Computed values

When hafnium germanate [No. 113] is calculated with r2SCAN, the calculated bandgap is 3.26 eV.
When the (11-20) surface of InAl2PSb2 [P3m1] (6.4 Å film) is calculated with r²SCAN+SOC, the calculated bandgap is 0.47 eV.
We ran vdW-DF3-opt2 on CdHg₂S₃ (cadmium mercury sulfide) [No. 44] and found that its calculated bandgap is 0.00 eV.
When a (100)-oriented surface of FeIrB (iron iridium boride) [No. 43] (8.4 Å slab) is calculated with HSE06, the calculated bandgap is 0.00 eV.
We ran HSE06 on MnCr₂O₈ (manganese chromium oxide) [No. 147] and found that its calculated bandgap is 2.82 eV.
We ran HISS+SOC on a (10-10)-oriented surface of Ca-Pt-Al-Sn compound Ca₃PtAl₃Sn₂ [No. 189] (12.5 Å slab) and found that its calculated bandgap is 0.00 eV.
We ran HSE06 on a (11-20)-oriented surface of InAl₃P₂Sb₂ [No. 156] (4.2 Å slab) and found that its calculated bandgap is 2.39 eV.
We ran HSE06 on the Mg-Ta-Pd compound Mg₂TaPd₉ [No. 123] and found that its calculated bandgap is 0.00 eV.
When a (100)-oriented surface of Mn-Pd compound MnPd₁₀ [No. 12] (13.4 Å slab) is calculated with HSE06, the calculated bandgap is 0.00 eV.
When a (101)-oriented surface of Ti-Nb-Mo compound TiNb₂Mo₃ [No. 123] (12.0 Å slab) is calculated with HSE06, the calculated bandgap is 0.00 eV.
We ran HSE06 on Ga₄N₃P [No. 160] and found that its calculated bandgap is 0.00 eV.
We ran r2SCAN on a (10-10) surface slab of Hf₂Co₃Ge (hafnium cobalt germanide) (thickness ≈ 9 Å, indices referred to the ordered cell) and found that its calculated bandgap is 0.00 eV.